Computed values

Si(100)-(2×1), with one NH2 and one H on each dimer, and every NH2 on the same side of the row, band of the antisymmetric Hf-N stretch of N bonded to two C and Hf (mixed with the rock of CH3 bonded to C; rock of CH3 bonded to N; one mode per cell) at the reacting site after the step N-H* + Hf(NEtMe)4 → N-Hf(NEtMe)3* + HNEtMe, 1.2 nm² cell by GGA-PBEsol (remark: the product may have lower forms) → average length of the bonds undergoing the stretching vibration 2.054 angstrom
elementary step *TiI4 → *TiI3 + *I on Si-terminated C54-TiSi2(111) in the presence of 3.7 preadsorbed N(CH3)2 per nm², surface cell area 1.36 nm² by harmonic transition-state theory on rev-vdW-DF2 (remark: this method missed its lab check on clean surfaces' barriers; the surface itself rearranges; the layer rearranges into a higher form than its reference, and a lower one may exist; may be too fast, as any rise to the separated fragments isn't counted) → log₁₀ of the forward rate constant k_f (s⁻¹) at 200 °C -2.4, log₁₀ of the forward rate constant k_f (s⁻¹) at 300 °C 0.1, log₁₀ of the forward rate constant k_f (s⁻¹) at 400 °C 1.8, log₁₀ of the reaction probability per gas-surface collision at 300 °C, without blocking by the layer -10.5
1L In2SSe2 (α-In2Se3 prototype, bottom→top S-In-Se-In-Se), the polar form is the one with its fourfold metal below, in a form with sixfold metals and the middle anion off-centre, on the polar form's lattice by GGA-PBEsol (remark: not checked against measurements) → E − E_polar -40.00 meV per 5-atom cell
clean β-Ga2O3(010) surface, reaction GaCl3* + THF(g) → GaCl3(THF)* at a top Ga atom (originally bonded to 3 O), 1.37 nm² surface cell by HSE06-D3(BJ)//r2SCAN+rVV10 (remark: not checked against measurements; a state may be metastable; the surface is metastable, as it has a lower form) → reaction energy of the ligand uptake step -0.47 eV
ligand-exchange pathway from SiH(CH3)3 + GeH4 to SiH2(CH3)2 + GeH3CH3 in the gas phase by ωB97X-D3(BJ) → ΔS‡ (298 K, 1 bar, singlet path, vs. separated reactants) -145.8 J/(mol K), ZPE contribution to ΔH‡ relative to the separated reactants on the singlet surface 8.2 kJ/mol
hexagonal La2O3 (space group P-3m1), Ge_La–V_O pair, charge 0, spin 1/2, on the O site with 4 La at a mean 2.39 Å, about Cs symmetry, nucleus: La with 6 O at 2.32 to 2.84 Å, 3.91 Å from the atom with the most spin by r2SCAN on HSE06 geometries (remark: this charge is never the stable one) → net unpaired spin inside the atomic Voronoi polyhedron 0.080 electrons
the reaction cyclo[CCHCHCHCH]* → cyclo[CCCHCHCH]* + H* on Al-terminated Ni2Al3(10-11) by RPBE//rev-vdW-DF2 (remark: not checked against measurements) → reaction energy with each species adsorbed separately -0.24 eV
amorphous InGaO_x (In/Ga = 1/1), H atom (neighbours Ga at 1.66 Å (which has 4 O), In at 2.28 Å (5 O); nearest O at 2.55 and 2.75 Å) at an O vacancy holding one H (charge +1; as H on metal; the missing O was bonded to 2 In and 1 Ga; nearest metals Ga at 1.7 Å, In at 2.2 Å, In at 2.3 Å, In at 3.6 Å and In at 3.7 Å) by LAK on r2SCAN geometries (remark: such values missed their lab check, which had only other elements; a learned potential made the glass) → ²H quadrupole coupling constant C_Q 0.056 MHz, electric field gradient asymmetry parameter 0.16
amorphous GaZnO_x (Ga/Zn = 1/1), Ga atom (bonded to 4 O at 1.81 to 1.90 Å) (the 2nd highest in coupling of 3 such), defect-free, melt-quenched sample 3 by HSE06 on r2SCAN geometries (remark: such values missed their lab check; a learned potential made the glass; the sign means little, as η is near 1) → gallium-71 quadrupolar coupling C_Q 16.2 MHz
Ru(0001), with a quarter layer of O in hcp hollows (2×2), band of the W-F stretch of F bonded to W (one mode per cell) at the reacting site after the step WF6 → WF5* + F*, 1.0 nm² cell by rev-vdW-DF2 (remark: not checked against measurements; the product may have lower forms) → infrared band strength per cell for out-of-plane polarisation 23 km/mol
ordered GeSe0.25S0.75 (space group P-1), Nb_Ge center, ordered alloy, Wyckoff position 2i, coordinated by 3 S at an average distance of 2.44 Å by DD-RSH-CAM (remark: less sure for a partly filled d or f shell; a charge may not be stable) → (2+/+) double donor level above the valence band 0.03 eV, (2+/+) double donor level below the conduction band 1.54 eV
hydroxylated monoclinic ZrO2 (-111) with terminal OH, bridging OH and H2O densities of 2.3, 2.3 and 2.3 nm⁻² respectively, reaction O-H* + Zr(NMe2)4 → O-Zr(NMe2)3* + HNMe2 (first ligand exchange), 1.33 nm² surface cell by r2SCAN+rVV10 (remark: this method missed its lab check on barriers; a barrierless path may exist; a lower path may exist; other bonds change too) → transition-state energy relative to the adsorbed state 0.01 eV, ΔE_TS with reactants at infinite separation as reference -1.65 eV, reverse activation barrier measured from the adsorbed final state 0.26 eV
the gas-phase dissociative electron attachment e⁻ + YCl2(OSiMe3) → YCl(OSiMe3) + Cl⁻ by ωB97M-V//ωB97X-D3(BJ) (remark: not checked against measurements) → minimum energy thermochemically required for the reaction at 0 K 1.78 eV
amorphous In-Ga-Zn oxide (In:Ga:Zn = 2:1:3), Ga atom (bonded to 4 O at 1.80 to 1.89 Å), defect-free, quenched sample 6 by r²SCAN (remark: such values missed their lab check; a learned potential made the glass) → gallium-71 quadrupolar coupling C_Q 17.1 MHz, electric field gradient asymmetry parameter 0.76
gaseous InMe(SMe), name: (methanethiolato)(methyl)indium by G0W0@ωB97X-D3(BJ)//ωB97X-D3(BJ) (remark: not checked against measurements) → vertical ionization energy from occupied level 7 (counted from the HOMO, degenerate levels as one) 12.8 eV, vertical ionization energy from occupied level 8 (counted from the HOMO, degenerate levels as one) 13.1 eV, vertical ionization energy from occupied level 9 (counted from the HOMO, degenerate levels as one) 14.1 eV, vertical ionization energy from occupied level 10 (counted from the HOMO, degenerate levels as one) 14.8 eV, vertical ionization energy from occupied level 11 (counted from the HOMO, degenerate levels as one) 19.5 eV, vertical ionization energy from occupied level 12 (counted from the HOMO, degenerate levels as one) 21.8 eV
amorphous In-Ga-Zn oxide (In:Ga:Zn = 1:4:1), O atom (bonded to 2 Ga and 1 Zn; 3.06 Å from the defect) at an O vacancy (charge +2; the missing O was bonded to 1 In, 2 Ga and 1 Zn; nearest metals In at 2.4 Å, Ga at 2.5 Å, Zn at 2.7 Å, Ga at 2.8 Å and Zn at 3.2 Å) by r²SCAN (remark: not checked against measurements; a learned potential made the glass; includes a lasting rearrangement of the glass; without the cell's charged background, about 0.2 eV higher per unit of positive charge; with the core hole its sign may differ) → initial-state contribution to the O 1s binding energy shift from the average over O atoms in the defect-free film -0.39 eV, initial-state O 1s core-level binding energy shift relative to the same atom in the defect-free structure 0.02 eV
Pd (space group Fm-3m), interstitial fluorine diffusion, P_F2 = 1 bar, hypothetical dilute solution with compound formation suppressed by r2SCAN + harmonic transition-state theory (remark: not checked against measurements; run without spin, though r2SCAN would give the crystal moments) → base-10 logarithm of the permeability in atoms per meter per second at 100 °C 2.2, base-10 logarithm of the permeability in atoms per meter per second at 400 °C 9.6, base-10 logarithm of the permeability in atoms per meter per second at 800 °C 13.1
elementary step HCOOH* → HCOO* + H* on EtCp-covered Rh(211) (1.7 EtCp nm⁻²), surface cell area 1.78 nm² by harmonic transition-state theory on r2SCAN+rVV10//rev-vdW-DF2 (remark: the same calculation in rev-vdW-DF2 missed its lab check on clean surfaces' barriers; the slab's lower magnetic state isn't used) → log₁₀ of the forward rate constant k_f (s⁻¹) at 200 °C 12.0, log₁₀ of the forward rate constant k_f (s⁻¹) at 300 °C 12.2, log₁₀ of the forward rate constant k_f (s⁻¹) at 400 °C 12.3, log10 of the reverse rate coefficient in s⁻¹ per surface site at 300 °C, for unit coverages of the reacting species 2.8
a 5-atom Re cluster on α-cristobalite SiO2(101) with 4.9 F per nm², lowest flat-lying form by r2SCAN+rVV10 → shortest Re-Re distance in the cluster 2.23 angstrom, distance to the nearest surface F atom 2.41 angstrom, Q_Bader of the cluster 0.17 e, Hirshfeld net spin population N↑ − N↓ of the cluster 2.9 μ_B, cluster/support interaction energy with the isolated cluster kept at its adsorbed geometry (positive for attraction) 0.99 eV
WS2 (space group P63/mmc), 2H polytype, in shear on (0001) along [2-1-10], other stresses relaxed by r2SCAN+rVV10 → elastic strain energy per atom at a shear strain of 1.4% 0.2 meV/atom, elastic strain energy per atom at a shear strain of 3.5% 1.0 meV/atom, elastic strain energy per atom at a shear strain of 5.2% 2.2 meV/atom, elastic strain energy per atom at a shear strain of 6.1% 2.8 meV/atom, elastic strain energy per atom at a shear strain of 7% 3.5 meV/atom, elastic strain energy per atom at a shear strain of 7.9% 4.2 meV/atom
3C-SiC, Cl_C center, defect charge +2, spin moment 1 μ_B, phonon-electron scattering not included by HSE06 (partly with r2SCAN force constants) + T-matrix and Boltzmann transport (remark: the same calculation in r2SCAN missed its lab check on dopants that give free carriers; the defect's scattering is probably a little low; leaves out scattering by the defect's spin or reorientation; may not be converged in the phonon mesh; from a small supercell, whose images affect the defect strongly) → defect density required to reduce the lattice thermal conductivity by 10% at 300 K 3.7e+18 cm^-3, defect density required to reduce the lattice thermal conductivity by 50% at 300 K 7.8e+19 cm^-3
O-vacancy defect near the interface of an amorphous ZrO2 film on amorphous SiO2, 2.0 Å from interface 2 in a-ZrO2, coordinated by 3 Zr by TASK (remark: one site in one model; shallow levels aren't counted; a lower structure may be missing) → energetically favored charge state with the Fermi level at the top of the valence band of amorphous ZrO2 2 e, charge state of lowest formation energy at the conduction band minimum of amorphous ZrO2 0.00 e
amorphous In-Ga-Zn oxide (In:Ga:Zn = 4:1:1), Ga atom (bonded to 4 O; to 5 O without the defect; 2.17 Å from the defect) at an O vacancy (charge +2; the missing O was bonded to 2 In and 1 Ga; nearest metals Ga at 2.2 Å, In at 2.3 Å, In at 2.4 Å, Zn at 3.0 Å and In at 3.0 Å) by LAK on r2SCAN geometries (remark: such values missed their lab check; a learned potential made the glass; includes a lasting rearrangement of the glass) → gallium-71 quadrupolar coupling C_Q -12.0 MHz
wurtzite AlN (space group P6_3mc), W_Al center, charge +1, spin 1, about C3v symmetry, nucleus: Al with 4 N at 1.89 to 1.91 Å, 3.26 Å from the atom with the most spin, mean of 3 alike by PBEsol on HSE06 geometries (remark: the isotropic part lacks core polarization) → isotropic hyperfine parameter a for ²⁷Al 11.0 MHz, ²⁷Al anisotropic hyperfine constant b (A∥ = a + 2b) 1.08 MHz
pristine Ni(111), ordered monolayer of the phosphonic acid C11H26NO3P (R-PO(OH)2 → RPO3H* + ½ H2, R = 11-aminoundecyl), packing density 4.81 molecules/nm², 1 per supercell by rev-vdW-DF2 (remark: this kind of calculation missed its lab check) → SAM thickness (uncoated surface's top atom to molecules' top atom, H atoms excluded) 17.3 angstrom
wurtzite AlN(0001) film sandwiched between O-terminated RuO2(101) electrodes under short-circuit conditions, 8 cation planes thick, rutile RuO2 strained to fit the film, single domain, polarized from bottom to top, with one N vacancy in the outermost layer at the bottom interface, one per 50 Å², neutral cell, planes counted from the interface that the polarization points away from by r2SCAN+rVV10 (remark: not checked against measurements; an electrode reconstructed; the defect may be spread over several sites) → cation–anion polar displacement along the film normal in cation plane 1 0.88 angstrom, cation–anion polar displacement along the film normal in cation plane 2 0.57 angstrom, cation–anion polar displacement along the film normal in cation plane 3 0.57 angstrom, cation–anion polar displacement along the film normal in cation plane 4 0.57 angstrom, cation–anion polar displacement along the film normal in cation plane 5 0.57 angstrom, cation–anion polar displacement along the film normal in cation plane 6 0.57 angstrom
C in an interstitial site at the NiAl(110)–Ru(0001) coincidence boundary, solute coverage 1 atom per 0.93 nm², 8:15 coincidence cell, 30° rotation, Ru strained -0.2% and -2.2% by RPBE (remark: the same calculation in r2SCAN missed its lab check; an idealized interface, with no sites tried inside the Ru; the conductor would break within itself first) → Rice-Wang change in work of separation per solute atom, solute on the Ru fracture surface (negative if embrittling) -0.59 eV
interstitial O near the monoclinic HfO2(001)/amorphous SiO2 interface, 2.2 Å into the monoclinic HfO2 from interface 1, bonded to 2 Hf + 1 O at charge +2, bonded to 2 Hf + 1 Si at charge -2, Fermi level at the VBM of monoclinic HfO2, against O2 molecules by HISS (remark: one site in one model; the defect moves or rebonds away from this site; not checked against measurements) → ΔH_f (q = 0) 1.44 eV
aminated monoclinic HfO2(001), with 3.8 bridging NH2 and 3.8 bridging OH per nm², after adding 3.8 HF per nm², one impact of a neutral 50 eV Ar atom, incident at 0° to the surface normal, trajectory 0.12 Å from F (height 0.3 Å above the top) and 1.94 Å from Hf (depth 0.8 Å below the top), 0 K slab, snapshot at peak projectile force by r2SCAN+rVV10 on r2SCAN geometries (remark: not checked against measurements; one trajectory, not a mean) → P.E. w.r.t. the resting slab and a non-interacting projectile 17.74 eV
sinoite (Si2ON2), Ta_i center by DD-RSH-CAM (remark: a lower state may be missing; spin-orbit coupling matters here, and is left out; less sure for a partly filled d or f shell; a charge may not be stable; an unsure finite-size correction; the carriers may be the host's own; the host's gap may be too wide; this method missed its lab check) → (3-/5-) transition level below the conduction band 0.04 eV
ligand-exchange pathway from HfH3I + BH3 to HfH4 + BH2I in the gas phase by collision-limit rate theory on ωB97M-V//ωB97X-D3(BJ) (remark: not checked against measurements; no saddle was found, and the real rate may be far lower; the pair may be trapped as a complex) → upper bound on log10(k_∞/cm³ molecule⁻¹ s⁻¹) at 100 °C -27.6, upper bound on log10(k_∞/cm³ molecule⁻¹ s⁻¹) at 200 °C -23.8, upper bound on log10(k_∞/cm³ molecule⁻¹ s⁻¹) at 300 °C -21.3, upper bound on log10(k_∞/cm³ molecule⁻¹ s⁻¹) at 400 °C -19.5
amorphous InGaO_x (In/Ga = 2/1), O atom (bonded to 1 In and 2 Ga; 2.92 Å from the defect) at an O vacancy (charge 0; the missing O was bonded to 2 In and 2 Ga; nearest metals Ga at 1.6 Å, Ga at 1.7 Å, In at 2.6 Å, In at 2.8 Å and Ga at 3.4 Å) by r²SCAN (remark: such values missed their lab check; a learned potential made the glass; includes a lasting rearrangement of the glass; the sign means little, as η is near 1) → ¹⁷O quadrupolar coupling constant C_Q 2.31 MHz, electric field gradient asymmetry parameter 0.91